{"compound": "2H-WSe2 (P63/mmc) with Cl on 2.08% of the Se sites (6.7×10²⁰ cm⁻³)", "system": "bulk layered crystal, periodic array of neutral dopants, at the undoped r2SCAN+rVV10 lattice, no spin-orbit coupling", "method": "LAK on r2SCAN+rVV10 geometries", "remark": "not checked against measurements; the sampled k-points may miss some valleys", "Fermi energy measured from the bottom of the conduction band in the dopant-free host with as many added electrons and a uniform neutralizing background [eV]": 0.161}
{"compound": "In2O3 (Ia-3) with H on 1.04% of the O sites (4.8×10²⁰ cm⁻³)", "system": "periodic array of neutral dopants, at the undoped r2SCAN lattice, no spin-orbit coupling", "method": "TASK on r2SCAN geometries", "remark": "not checked against measurements", "Fermi energy measured from the bottom of the conduction band in the dopant-free host with as many added electrons and a uniform neutralizing background [eV]": 0.761}
{"compound": "InAlP2 (P-4m2) with Si on 3.12% of the Al sites (3.4×10²⁰ cm⁻³)", "system": "ordered alloy, periodic array of neutral dopants, at the undoped r2SCAN lattice, no spin-orbit coupling", "method": "r2SCAN", "remark": "not checked against measurements; the sampled k-points may miss some valleys", "Fermi level position above the CBM [eV]": 0.158}
{"compound": "AlP (space group F-43m) doped with 3.8×10²⁰ cm⁻³ S occupying 1.56% of the P sublattice", "system": "periodic dopants in charge state q = 0, undoped lattice parameters from r2SCAN, w/o SOC", "method": "TASK on r2SCAN geometries", "remark": "not checked against measurements", "Fermi level position above the conduction band edge of the undoped host in the rigid-band approximation (RBA) at the same electron count [eV]": 0.245, "DOS at the Fermi level in the rigid-band approximation (undoped host, same electron density) [per eV per cm³]": 2.5e+21}
{"compound": "MgZnO2 (Pmc21) with Ga replacing 12.5% of the Zn atoms, i.e. 2.6×10²¹ Ga atoms per cm³", "system": "long-range-ordered alloy, regularly spaced neutral dopants, constrained to the pristine r2SCAN cell, no SO coupling", "method": "HSE06 on r2SCAN geometries", "remark": "not checked against measurements", "Fermi level position above the CBM [eV]": 1.672}
{"compound": "Ga-substituted Zn2SnO4 (P4122) (3.12% Zn-site substitution, [Ga] = 7.7×10²⁰ cm⁻³)", "system": "uncharged dopants in a regular array, each next to 6 oxygen atoms, r2SCAN lattice as before doping, point symmetry 2 at the dopant, SOC ignored", "method": "r2SCAN", "remark": "not checked against measurements; another form is close in energy, and other methods may prefer it", "Fermi energy measured from the bottom of the conduction band in the dopant-free host with as many added electrons and a uniform neutralizing background [eV]": 0.969}
{"compound": "InN (P63mc) with Se on 6.25% of the N sites (2.0×10²¹ cm⁻³)", "system": "periodic array of neutral dopants, at the undoped r2SCAN lattice, no spin-orbit coupling", "method": "LAK on r2SCAN geometries", "remark": "not checked against measurements", "Fermi level position above the CBM [eV]": 1.961}
{"compound": "MgZnO2 (Pmc21) with Zr on 3.12% of the Mg sites (6.6×10²⁰ cm⁻³)", "system": "ordered alloy, periodic array of neutral dopants, at the undoped r2SCAN lattice, no spin-orbit coupling", "method": "r2SCAN", "remark": "not checked against measurements", "Fermi level position above the conduction band edge of the undoped host in the rigid-band approximation (RBA) at the same electron count [eV]": 1.096, "DOS at the Fermi level in the rigid-band approximation (undoped host, same electron density) [per eV per cm³]": 2.3e+21}
{"compound": "anatase-phase TiO2 (space group I41/amd) with 3.12% of the Ti atoms replaced by Sb (9.1×10²⁰ cm⁻³)", "system": "periodic dopants in charge state q = 0, undoped lattice parameters from r2SCAN, w/o SOC", "method": "r2SCAN", "remark": "not checked against measurements", "Fermi energy measured from the bottom of the conduction band in the dopant-free host with as many added electrons and a uniform neutralizing background [eV]": 0.317}
{"compound": "CdTe (F-43m) with Al on 6.25% of the Cd sites (9.0×10²⁰ cm⁻³)", "system": "periodic array of neutral dopants, at the undoped r2SCAN+rVV10 lattice, no spin-orbit coupling", "method": "r2SCAN", "remark": "not checked against measurements; the sampled k-points may miss some valleys", "Fermi level position above the CBM [eV]": 1.104}
{"compound": "cubic ZnS:Al (F-43m) with Al_Zn on 1.56% of Zn sites, 4.0×10²⁰ cm⁻³", "system": "periodic dopants in charge state q = 0, undoped lattice parameters from r2SCAN, w/o SOC", "method": "r2SCAN", "remark": "not checked against measurements", "Fermi energy measured from the bottom of the conduction band in the dopant-free host with as many added electrons and a uniform neutralizing background [eV]": 0.733}
{"compound": "R3m InGaZnO4 with Si substituted for 4% of the Zn atoms (4.9×10²⁰ cm⁻³)", "system": "ordered uncharged dopants of point symmetry m, crystal with separate gallium and zinc layers, r2SCAN-optimized lattice of the undoped material, spin-orbit effects ignored", "method": "TASK on r2SCAN geometries", "remark": "not checked against measurements", "Fermi level position above the CBM [eV]": 1.040}
{"compound": "α-Ga2O3 (R-3c) doped with Si on 1.56% of the Ga sites (6.5×10²⁰ cm⁻³)", "system": "periodic dopants in charge state q = 0, undoped lattice parameters from r2SCAN, w/o SOC", "method": "LAK on r2SCAN geometries", "remark": "not checked against measurements", "Fermi level position above the conduction band edge of the undoped host in the rigid-band approximation (RBA) at the same electron count [eV]": 0.864, "DOS at the Fermi level in the rigid-band approximation (undoped host, same electron density) [per eV per cm³]": 1.3e+21}
{"compound": "InN:Si (P6_3mc, N_Si = 8.9×10²⁰ cm⁻³, substitutional on 2.78% of the In sublattice)", "system": "periodic dopants in charge state q = 0, undoped lattice parameters from r2SCAN, w/o SOC", "method": "r2SCAN", "remark": "not checked against measurements", "Fermi level position above the conduction band edge of the undoped host in the rigid-band approximation (RBA) at the same electron count [eV]": 1.582, "DOS at the Fermi level in the rigid-band approximation (undoped host, same electron density) [per eV per cm³]": 1.7e+21}
{"compound": "GaP (space group F-43m) doped with 7.7×10²⁰ cm⁻³ S occupying 3.12% of the P sublattice", "system": "periodic dopants in charge state q = 0, undoped lattice parameters from r2SCAN, w/o SOC", "method": "TASK on r2SCAN geometries", "remark": "not checked against measurements; the sampled k-points may miss some valleys", "Fermi energy measured from the bottom of the conduction band in the dopant-free host with as many added electrons and a uniform neutralizing background [eV]": 0.225}
{"compound": "P-4m2 Si3Ge with 3.8×10²⁰ Bi atoms/cm³ occupying 3.12% of the Ge positions", "system": "long-range-ordered alloy, regularly spaced neutral dopants, constrained to the pristine r2SCAN cell, no SO coupling", "method": "LAK on r2SCAN geometries", "remark": "not checked against measurements", "Fermi level position above the conduction band edge of the undoped host in the rigid-band approximation (RBA) at the same electron count [eV]": 0.268, "DOS at the Fermi level in the rigid-band approximation (undoped host, same electron density) [per eV per cm³]": 3.2e+21}